First-principles data

Compound, System, Functional, Remark, Result
clean W(110), "reaction Ta(NMe2)5 → Ta(NMe2)4* + NMe2* (Ta(NMe2)5 = pentakis(dimethylamido)tantalum) at a full inhibitor layer of acetylacetone (enol) (bound by Hacac → C5H7O2* + ½ H2; 2.7 per nm²), less one molecule per cell,, surface cell area 1.48 nm², p = 10 Pa", transition-state theory on r2SCAN+rVV10, "not checked against measurements; a product has no bond to the surface, and might desorb; with estimated vibrations", log10 of the reverse rate constant in s⁻¹ at 250 °C 0.1
clean Mo(110), "reaction MoO2Cl2 → MoOCl2* + O* at a full inhibitor layer of pyrrole (bound by pyrrole → C4H4N* + ½ H2; 4.6 per nm²), surface cell area 1.54 nm², p = 10 Pa", transition-state theory on rev-vdW-DF2//r2SCAN+rVV10, "not checked against measurements; from a constrained structure, not a true saddle; includes a rearrangement of the surface; the inhibitors move aside, over an unknown barrier; the top may be a constrained point on the way into the layer; with estimated vibrations", log10 of the reverse rate constant in s⁻¹ at 400 °C 4.0
a-HfO2 slab with 6.7 surface OH per nm², "reaction O-H* + Hf(NMe2)4 → O-Hf(NMe2)3* + HNMe2 (Hf(NMe2)4 = tetrakis(dimethylamido)hafnium) at a full inhibitor layer of hexamethyldisilazane (bound by SiMe3(NHSiMe3) + H* → SiC3H9* + SiC3H11N; 2.5 per nm²), surface cell area 1.19 nm², p = 10 Pa", transition-state theory on HSE06-D3(BJ)//r2SCAN+rVV10, "not checked against measurements; a surface atom is drawn up, over an unknown barrier; one patch of a glass that a learned potential made; the top may be a constrained point on the way into the layer; with estimated vibrations", log10 of the reverse rate constant in s⁻¹ at 250 °C 4.7
a-SiO2 slab with 4.1 surface OH per nm², "reaction O-H* + Ru(PhEt)(Et-chd) → O-Ru(PhEt)(Et-chd·H)* (Ru(PhEt)(Et-chd) = (1-ethyl-1,4-cyclohexadiene)(ethylbenzene)ruthenium), surface cell area 1.45 nm², p = 10 Pa", transition-state theory on ωB97M-V//r2SCAN+rVV10, "r2SCAN+rVV10 missed its lab check on sticking probabilities; a higher saddle may lie on the way; a lower path may exist; an approximate top, which may be no true saddle; one patch of a glass that a learned potential made; the slab has a lower form", log10 of the reverse rate constant in s⁻¹ at 250 °C 8.2
clean Ru(0001), "reaction Ru(EtCp)(NC4H4) → C11H12NRu* + H* (by C-H scission; Ru(EtCp)(NC4H4) = (ethylcyclopentadienyl)(pyrrolyl)ruthenium), surface cell area 1.01 nm², p = 10 Pa", transition-state theory on r2SCAN+rVV10, this method missed its lab check on sticking probabilities; crowded by its periodic images; with estimated vibrations, log10 of the reverse rate constant in s⁻¹ at 250 °C 6.9; log10 of the reaction probability at 250 °C 0.0
bare Ta(110), "reaction HfCl4 → HfCl2* + Cl* + Cl* (in which further bonds part too), 1.23 nm² cell, gas at 10 Pa", transition-state theory on rev-vdW-DF2//r2SCAN+rVV10, this method missed its lab check on sticking probabilities; a higher saddle may lie on the way; other bonds change too, log10 of the reverse rate constant in s⁻¹ at 250 °C 10.1
a-Al2O3 slab with 7.2 surface OH per nm², "reaction MoCl5 → MoCl4* + Cl* at a full inhibitor layer of iodoethane (bound by EtI + H* → C2H5* + HI; 4.5 per nm²), less one molecule per cell,, surface cell area 1.11 nm², p = 10 Pa", transition-state theory on HSE06-D3(BJ)//r2SCAN+rVV10, "not checked against measurements; a higher saddle may lie on the way; a product has no bond to the surface, and might desorb; a surface atom is drawn up, over an unknown barrier; an unconfirmed saddle; one patch of a glass that a learned potential made; other bonds change too; the slab has a lower form; with estimated vibrations", log10 of the reverse rate constant in s⁻¹ at 400 °C 0.0
a-Si3N4 slab terminated by NH2 (4.3 nm⁻²) and NH (4.3 nm⁻²), "reaction N-H* + MoCl5 → N-MoCl4* + HCl at a full inhibitor layer of acetic acid (bound by AcOH + NH2* → C2H3O2* + NH3; 4.3 per nm²), surface cell area 1.16 nm², p = 10 Pa", transition-state theory on r2SCAN+rVV10, "not checked against measurements; a higher saddle may lie on the way; from a constrained structure, not a true saddle; its edge-sharing tetrahedra may be unusually reactive; one patch of a glass that a learned potential made; the by-product is still bonded; the slab has a lower form; with estimated vibrations", log10 of the reverse rate constant in s⁻¹ at 400 °C 9.0
amorphous Ta2O5 with 4.7 OH per nm², "reaction O-H* + Hf(MeCp)2Me(OMe) → O-Hf(MeCp)2(OMe)* + CH4 (Hf(MeCp)2Me(OMe) = methoxo(methyl)bis(methylcyclopentadienyl)hafnium), 1.27 nm² cell, gas at 10 Pa", transition-state theory on ωB97M-V//r2SCAN+rVV10, r2SCAN+rVV10 missed its lab check on sticking probabilities; one patch of a glass that a learned potential made; the slab has a lower form, log10 of the reverse rate constant in s⁻¹ at 250 °C -8.1; log10 of the reaction probability at 250 °C 0.0
"TiN (100), bare", "reaction MoOCl4 → MoOCl3* + Cl*, surface cell area 1.16 nm², p = 10 Pa", transition-state theory on rev-vdW-DF2//r2SCAN+rVV10, this method missed its lab check on sticking probabilities; other bonds change too, log10 of the reverse rate constant in s⁻¹ at 250 °C 3.8
bare (001) face of TiSi2 in the C54 structure (Strukturbericht notation), "reaction C4H7O* → C3H7* + CO* at a full inhibitor layer of butanal (bound by butanal → C4H7O* + H*; 3.8 per nm²), 1.57 nm² supercell", transition-state theory on rev-vdW-DF2//r2SCAN+rVV10, r2SCAN+rVV10 missed its lab check on layers' densities and losses; the products may lie far above their lowest places; the slab has a lower form, log10 of the reverse rate constant in s⁻¹ at 250 °C 12.1
clean Cu(111), "reaction RuO4 → RuO3* + O* at a full inhibitor layer of 1-hexyne (bound by BuCCH → C6H9* + ½ H2; 6.1 per nm²), surface cell area 1.48 nm², p = 10 Pa", transition-state theory on rev-vdW-DF2//r2SCAN+rVV10, "not checked against measurements; each molecule is taken to wait as the bound ion; from a constrained structure, not a true saddle; the inhibitors move aside, over an unknown barrier; the rate leaves out the wait in a deeper state, so may be far too fast; the top may be a constrained point on the way into the layer; with estimated vibrations", log10 of the reverse rate constant in s⁻¹ at 250 °C -3.7; log10 of the reaction probability at 250 °C -9.8
"hydroxylated monoclinic ZrO2(-111), with 4.5 bridging OH per nm²", "reaction O-H* + Si(nPr)(OMe)3 → O-Si(nPr)(OMe)2* + MeOH (Si(nPr)(OMe)3 = trimethoxy(propyl)silane), 1.33 nm² cell, gas at 10 Pa", transition-state theory on r2SCAN+rVV10, this method missed its lab check on sticking probabilities, log10 of the reverse rate constant in s⁻¹ at 250 °C 8.2; log10 of the reaction probability at 250 °C 0.0
bare Pt(111), "reaction HfCl4 → HfCl3* + Cl* at a full inhibitor layer of butanethiol (bound by BuSH → C4H9S* + ½ H2; 5.4 per nm²), less one molecule per cell,, 1.67 nm² cell, gas at 10 Pa", transition-state theory on rev-vdW-DF2//r2SCAN+rVV10, "not checked against measurements; from a constrained structure, not a true saddle; the inhibitors move aside, over an unknown barrier; the top may be a constrained point on the way into the layer; with estimated vibrations", "log10 of the reverse rate constant in s⁻¹ at 250 °C 10.6; log10 of the one-way (forward) rate per site in s⁻¹ at 250 °C, with no reverse reaction 3.2"
"NiSi(010) without adsorbates, in the Pnma convention that takes b as the shortest axis", "reaction HfCl4 → HfCl3* + Cl* (with further changes of bonds), surface cell area 1.13 nm², p = 10 Pa", transition-state theory on optB88-vdW//r2SCAN+rVV10, r2SCAN+rVV10 missed its lab check on sticking probabilities; other bonds change too; the product is barely a minimum; the slab has a lower form, log10 of the reverse rate constant in s⁻¹ at 250 °C 12.1